Computed values

SmO (No. 216), 12 GPa
functional: PET-OMat-S (machine-learned potential)
enthalpy relative to the rocksalt structure: 486.7 meV/atom